First-principles data

a free-standing (001) film of 6 cation layers cut from antipolar orthorhombic (Pbca) Hf0.5Zr0.5O2, indexed on a 10.0 × 5.2 × 5.1 Å cell, Hf and Zr in alternate planes, bare / r2SCAN+rVV10 (remark: not checked against measurements) / mean QTAIM charge of the cations in cation plane 1 from the surface (top and bottom averaged) 2.58 e / mean QTAIM charge of the cations in cation plane 2 from the surface (top and bottom averaged) 2.67 e / mean QTAIM charge of the cations in cation plane 3 from the surface (top and bottom averaged) 2.67 e
substrate-free film of 6 cation layers cut parallel to (10-10) from a wurtzite-type AlN crystal (P63mc), 2×1 in-plane cell, uptake of 2 NH3 per face per 31 Å² / r2SCAN+rVV10 (remark: not checked against measurements) / mean QTAIM charge of the cations in cation plane 1 from the surface (top and bottom averaged) 2.42 e / mean QTAIM charge of the cations in cation plane 2 from the surface (top and bottom averaged) 2.42 e / mean QTAIM charge of the cations in cation plane 3 from the surface (top and bottom averaged) 2.42 e
isolated slab with 6 metal-atom layers built from bulk ferroelectric Pca21 HfO2 in the (001) orientation, bulk P ∥ c, 1 HCl/face taken up in a 26 Å² cell, P+ and P− faces as cut / r2SCAN+rVV10 (remark: not checked against measurements; the film left that phase as it relaxed, and what it became depends on the search) / mean Bader charge of the cations in cation layer 1 from the face the polarization points toward 2.60 e / mean Bader charge of the cations in cation layer 2 from the face the polarization points toward 2.65 e / mean Bader charge of the cations in cation layer 3 from the face the polarization points toward 2.65 e / mean Bader charge of the cations in cation layer 4 from the face the polarization points toward 2.65 e / mean Bader charge of the cations in cation layer 5 from the face the polarization points toward 2.65 e / mean Bader charge of the cations in cation layer 6 from the face the polarization points toward 2.61 e
isolated slab with 6 metal-atom layers built from bulk ferroelectric Pca21 ZrO2 in the (100) orientation, polar axis ∥ c, double-sided HF adsorption at 1 per 26 Å² per face / r2SCAN+rVV10 (remark: not checked against measurements) / mean QTAIM charge of the cations in cation plane 1 from the surface (top and bottom averaged) 2.68 e / mean QTAIM charge of the cations in cation plane 2 from the surface (top and bottom averaged) 2.68 e / mean QTAIM charge of the cations in cation plane 3 from the surface (top and bottom averaged) 2.68 e
a free-standing (01-11) film of 6 cation layers cut from hexagonal (P-3m1) La2O3, indexed on a 3.9 × 3.9 × 6.1 Å cell, 2×1 cell, with 3 H2O taken up on each face per 55 Å² cell / r2SCAN+rVV10 (remark: not checked against measurements) / mean QTAIM charge of the cations in cation plane 1 from the surface (top and bottom averaged) 2.13 e / mean QTAIM charge of the cations in cation plane 2 from the surface (top and bottom averaged) 2.09 e / mean QTAIM charge of the cations in cation plane 3 from the surface (top and bottom averaged) 2.08 e
(100) slab in vacuum with 6 cation layers cleaved from bulk rock-salt ZnO (space group Fm-3m), clean slab / r2SCAN+rVV10 (remark: not checked against measurements) / mean QTAIM charge of the cations in cation plane 1 from the surface (top and bottom averaged) 1.30 e / mean QTAIM charge of the cations in cation plane 2 from the surface (top and bottom averaged) 1.31 e / mean QTAIM charge of the cations in cation plane 3 from the surface (top and bottom averaged) 1.32 e
a free-standing (11-20) film of 6 cation layers cut from α (corundum, R-3c) Al2O3, indexed on a 4.8 × 4.8 × 13.0 Å cell, with 5 H2O taken up on each face per 36 Å² cell / r2SCAN+rVV10 (remark: not checked against measurements) / mean QTAIM charge of the cations in cation plane 1 from the surface (top and bottom averaged) 2.52 e / mean QTAIM charge of the cations in cation plane 2 from the surface (top and bottom averaged) 2.52 e / mean QTAIM charge of the cations in cation plane 3 from the surface (top and bottom averaged) 2.52 e
substrate-free ultrathin film of anatase-type TiO2 (parent space group I41/amd, (001) orientation, 6 cation layers), biaxially strained by +2%, no adsorbates / r2SCAN+rVV10 (remark: not checked against measurements) / mean QTAIM charge of the cations in cation plane 1 from the surface (top and bottom averaged) 2.26 e / mean QTAIM charge of the cations in cation plane 2 from the surface (top and bottom averaged) 2.36 e / mean QTAIM charge of the cations in cation plane 3 from the surface (top and bottom averaged) 2.36 e